r2SCAN run on Zr3Sb4 (I4/mmm), Hf substituting for Zr (14-fold site), 1 in 15 finished: substitution energy = 0.56 eV
SG4 run on CaCoGa4 (Pmma), neutral Ga-on-Ca antisite, 24-atom cell finished: density of states within about 0.4 eV of the Fermi level = 0.389 states/eV per atom